With r2SCAN+rVV10, we obtain for CdGeSe2 (P-6m2, hexagonal) a volume per atom of 30.7 Å3/atom.